Compound & Case & Theory & Mean bond length from La to the ligand's carbonyl O [Å] & Average La–OH₂ bond length [Å] & Number of H-bonds donated to outer-shell waters & Number of hydrogen bonds donated to the solute by outer-shell water molecules \\
\hline
La(C5H7O2)(H2O)7²⁺ (aq) & tricapped trigonal prismatic, singlet, ligand bound by 2 carbonyl O; ligand, in any protonation state: acetylacetonate & B3LYP-D4/C-PCM with 12 explicit outer waters & 2.548 & 2.693 & 11 & 7 \\